{"compound": "Y3RhPtIn3Ge", "space_group": "P-6", "method": "r2SCAN", "unscreened Drude plasma frequency ħω_p [eV]": 3.17, "lowest of the three principal unscreened plasma energies [eV]": 2.45, "lowest plasmon frequency [eV]": 13.69, "fraction of incident sunlight absorbed by an opaque specimen [%]": 48, "T_lum (film thickness 10 nm) [%]": 24, "hyperbolic spectral bandwidth Δ(ħω) [eV]": 0.00}
{"compound": "monoclinic Pd5Sb2Se2", "space_group": "C2/m", "method": "r2SCAN", "unscreened Drude plasma frequency ħω_p [eV]": 3.47, "lowest of the three principal unscreened plasma energies [eV]": 2.84, "lowest plasmon frequency [eV]": 13.79, "localized surface plasmon resonance quality factor −ε1/ε2 at 633 nm": 0.55, "fraction of incident sunlight absorbed by an opaque specimen [%]": 36, "T_lum (film thickness 10 nm) [%]": 28}
{"compound": "monoclinic InAu6Cu2", "space_group": "C2/m", "method": "r2SCAN", "imaginary dielectric function ε2 (interband only) at 3 eV": 8.5, "imaginary dielectric function ε2 (interband only) at 5 eV": 5.0}
{"compound": "Ra(OH)Cl·2H2O", "space_group": "P4/nmm", "method": "r2SCAN", "r²SCAN bandgap excluding SOC [eV]": 5.37}
{"compound": "Ga3Al5", "space_group": "Cmmm", "method": "r2SCAN", "colour parameter L*": 97, "CIELAB a*": 0.00, "CIELAB b* (+ yellow, − blue)": 0.00, "CIELAB chroma": 0.00}
{"compound": "La2Ag2Au", "space_group": "Amm2", "method": "r2SCAN", "Drude plasma frequency [eV]": 3.67, "root mean square (RMS) electron velocity on the Fermi surface [×10⁵ m/s]": 4.49, "product of electrical resistivity ρ and carrier mean free path λ [×10⁻¹⁶ Ω m²]": 17.2, "minimum plasma energy ħω_p [eV]": 3.54, "ωp,max [eV]": 3.74, "figure of merit ρλ along the optimal transport axis [×10⁻¹⁶ Ω m²]": 16.5}
{"compound": "NaMn7O12", "space_group": "Im-3", "method": "r²SCAN+U", "ε′(633 nm)": 4.3, "ε″(633 nm)": 3.8}
{"compound": "Ba4CuRe2O12", "space_group": "C2/m", "method": "r2SCAN", "NN Re–O separation [Å]": 1.81, "NN Cu–O separation [Å]": 2.01, "NN Ba–O separation [Å]": 2.70}
{"compound": "tetragonal InPd4Sr2As3", "space_group": "P-4m2", "method": "r2SCAN", "position of the reflectivity dip [nm]": 440, "reflectivity at the dip [%]": 22}
{"compound": "Y6SiAs2Te3", "space_group": "C2/m", "method": "r²SCAN+rVV10", "electric field gradient Vzz at Si [×10²¹ V/m²]": 0.30, "(Vxx − Vyy)/Vzz at the Si site": 0.04, "electric field gradient Vzz at As [×10²¹ V/m²]": 0.79, "(Vxx − Vyy)/Vzz at the As site": 0.34, "magnitude of the As quadrupole coupling constant [MHz]": 5.91, "highest nuclear quadrupole resonance frequency of arsenic [MHz]": 3.01}
{"compound": "tetragonal dysprosium nickel borocarbide (DyNi2B2C)", "space_group": "I4/mmm", "method": "r2SCAN", "NN B–C separation [Å]": 1.49, "NN Ni–B separation [Å]": 2.07, "NN Dy–C separation [Å]": 2.49}
{"compound": "monoclinic Pt3Pd2Ir", "space_group": "C2/m", "method": "r2SCAN", "computed band gap [eV]": 0.0}
{"compound": "LiVO(CO3)", "space_group": "P21/c", "method": "HSE06", "max. abs. magnetic moment per V atom (within atomic spheres) [μB]": 1.52}
{"compound": "monoclinic Pu2MnNa3Se6", "space_group": "C2/m", "method": "r²SCAN+rVV10", "transport spin polarization Pt [%]": 100}
{"compound": "monoclinic V2O5H2", "space_group": "C2/m", "method": "r²SCAN+U+rVV10", "average Bader volume of V [Å³]": 7.0, "average Bader volume of O [Å³]": 13.7, "average Bader volume of H [Å³]": 1.4}
{"compound": "rhombohedral Ca2NAt", "space_group": "R-3m", "method": "r2SCAN", "splitting of the top two valence bands [eV]": 0.00}